DFT results

With r2SCAN+rVV10, we obtain for a free-standing (0001) film of 5 cation layers cut from α (corundum, R-3c) Ga2O3 (indexed on a 5.0 × 5.0 × 13.4 Å cell, bare) (remark: not checked against measurements) a diagonal component of the surface stress tensor along the 4.99 Å cell edge (tension positive) of -2.93 N/m, a surface stress σs perpendicular to the 4.99 Å cell vector (negative if compressive) of -2.92 N/m and a shear surface stress abs(f12) (axis 1 along the 4.99 Å lattice vector) of 0.00 N/m.